{"formula": "sphalerite ZnTe", "case": "Re_Zn", "xc": "G0W0 from r2SCAN + r2SCAN+rVV10 relaxation energies", "remark": "spin-orbit coupling matters here, and is left out; less sure for a partly filled d or f shell; a charge may not be stable; not converged with the cell's size; not checked against measurements", "transition level above valence band (+2/+1) [eV]": 0.28}
{"formula": "α-As2Te3", "sg": "C2/m", "case": "Zn_As, on the 4i site with 6 Te neighbours at a mean 2.88 Å", "xc": "r2SCAN+rVV10 with HSE06 band edges", "remark": "spin-orbit coupling matters here, and is left out; a charge may not be stable; this method missed its lab check", "transition level above valence band (+1/-1) [eV]": 0.01, "transition level below conduction band (+1/-1) [eV]": 0.75}